PBEsol predicts that the (100) cubic germanium monotelluride surface (slab thickness = 6.0 Å) has a mean nearest-neighbour (NN) spacing of 2.702 Å, a slab thickness d between the centres of the outermost atoms of 3.067 Å and a shortest interatomic distance of 2.702 Å.
PBE predicts that the (11-20) surface of GaAlPSb (R3m) (6.2 Å film) has an ionisation energy of 5.04 eV.
PBE gives the (001) rock-salt hafnium monocarbide surface (Fm-3m) (slab thickness = 9.2 Å) a density of states within about 0.2 eV of the Fermi energy of 0.147 states/eV per atom.
r2SCAN gives the (001) NiNbO₄ surface (P2/c) (slab thickness = 7.5 Å) an ionisation energy of 7.26 eV.
r2SCAN predicts that a neutral missing Hf atom in HfZr₂CN₂ (P3m1) (24-atom simulation cell, with respect to the elemental phases) (remark: doubtful) has an energy of formation of 5.10 eV.
PBE+D3 gives a neutral O interstitial in LiBC (P63/mmc) (54-atom cell) a calculated largest gap near EF of 0.823 eV and a calculated energy gap between occupied and unoccupied states of 0.823 eV.
r2SCAN predicts that Pb4SnSe5 (I4/mmm) has a calculated VBM–CBM gap of 0.35 eV.
PBE gives Te on the Sb site in ordered In₀.₅Al₀.₅Sb (P-4m2) (1 out of 16) (remark: doubtful: it includes the strain energy of another functional's geometry) a ΔE_sub of -0.06 eV.
SevenNet-0 (machine-learned potential) predicts that AgInSeS (I2₁2₁2₁) has a mean atomic volume of 27.1 A^3/atom.
PBEsol gives the (11-20) surface of Co2NiSi6 (P-3m1) (5.7 Å film) a density of states within about 0.2 eV of the Fermi energy of 0.531 states/eV per atom.
MACE-MPA-0 (machine-learned potential) predicts that Au substituting for Pt in hcp Pt (P63/mmc) (1 in 36) has a ΔE_sub of 0.25 eV.
MACE-MPA-0 (machine-learned potential) gives In₂Ga₃AlAs₅P (Cm) a polycrystalline shear modulus in the Voigt-Reuss-Hill approximation of 28.65 GPa, a Hill Young's modulus EH of 74.36 GPa, a Γ-point frequency of the computational cell's topmost phonon branch of 339.5 1/cm, a mixing enthalpy with respect to Cm In₂Ga₃AlP₆ and Cm In₂Ga₃AlAs₆ of 6.684 meV/atom, a Poisson's ratio (Voigt–Reuss–Hill average) of 0.298 and a Vickers hardness HV from an empirical formula of 4.326 GPa.
PBE predicts that Sn on the Sb site (site 3 of 3) in Ga₇P₄Sb₃ (P1) (1 out of 6) has a cell length a of 4.022 Å, a b of 7.144 Å, a lattice parameter c of 12.42 Å, an average bond length at the dopant site (4 nearest neighbors) of 2.622 Å and a change in cell volume per atom of -0.246 %.
WC predicts that Cd on the Mg site in Ca₂Mg₃In (R-3m) (1 out of 12) (remark: doubtful: it includes the strain energy of another functional's geometry) has a ΔE_sub of -0.43 eV.
r2SCAN predicts that the (001) rock-salt scandium monocarbide surface (slab thickness = 18.5 Å) has a mean nearest-neighbour (NN) spacing of 2.318 Å, a slab thickness d between the centres of the outermost atoms of 16.32 Å and a shortest interatomic distance of 2.297 Å.
PBE gives MgZn₂O₃ (Imm2) a mean atomic volume of 12.3 A^3/atom.